Q: What does DFT (PBEsol) give for Au₂InGaSe₂Te₂ (C2)?
A: The volume per atom is 28.3 Å^3/atom.